Simulation summary

h-BN (P63/mmc) was studied in rev-vdW-DF2, where its lowest Γ-point phonon frequency excluding acoustic modes (imaginary reported as negative) equals 36.07 cm-1.
rutile tin dioxide (No. 136) (+3% uniaxial strain along [001]) was studied in MS2, where its lowest Γ-point phonon frequency excluding acoustic modes (imaginary reported as negative) equals 117.5 cm-1.
Within LDA, Cs3IBr2 (P-6m2) is found to have a lowest Γ-point phonon frequency excluding acoustic modes (imaginary reported as negative) of 38.03 cm-1.
tetragonal C3Ti2V (No. 139) was studied in MACE-MPA-0 (machine-learned potential), where its lowest Γ-point phonon frequency excluding acoustic modes (imaginary reported as negative) equals 224.8 cm-1.
Within PBEsol+D3(BJ), Ca3CS (Pm-3m) is found to have a lowest Γ-point phonon frequency excluding acoustic modes (imaginary reported as negative) of -103.6 cm-1.
monoclinic CoNi2RuSi8 (No. 10) was studied in PET-OMat-S (machine-learned potential), where its lowest Γ-point phonon frequency excluding acoustic modes (imaginary reported as negative) equals 82.56 cm-1.
Within GGA-PBEsol, trigonal AlCMoTi (No. 164) (at 6 GPa) is found to have a lowest Γ-point phonon frequency excluding acoustic modes (imaginary reported as negative) of 99.96 cm-1.
Within vdW-DF-cx, hexagonal Cd2Sc (No. 191) (at 3 GPa) is found to have a lowest Γ-point phonon frequency excluding acoustic modes (imaginary reported as negative) of 47.94 cm-1.